formula & symmetry & functional & average volume per atom [Å^3/atom] \\
\hline
CaZnO2 & Pna21 & r²SCAN & 14.1 \\